Calculated properties

Within r2SCAN on r2SCAN+rVV10 geometries, a surface Al atom (bonded to 3 O, and to Cl of the adsorbate; 0.4 Å above the adsorbate-free surface's top heavy atom; Al-O 1.69 to 1.84 Å, Al-adsorbate Cl 2.28 Å; one of 2 alike) beside the adsorbed product of the step SiCl3* → SiCl2* + Cl* (earlier: Si2Cl6 dissociates at its bond to SiCl3; SiCl3 = trichlorosilyl) on clean α-Al2O3(0001) (adsorbed at a surface density of 0.73 × 10¹⁴ per cm²) (remark: the product may have lower forms) is found to have a ground-state q_Bader(Al) of 2.46 e, a final-state partial charge on Al from Bader analysis, including the charge of the core hole of 2.86 e and a range of initial-state Al 2p3/2 core-level shifts among like atoms (max − min) of 0.35 eV.